HfSnS4 (P3m1), +4.5% uniaxial strain along [1-100]
functional: r²SCAN+D3(BJ)
remark: without LO-TO splitting
highest zone-center phonon: 349 cm⁻¹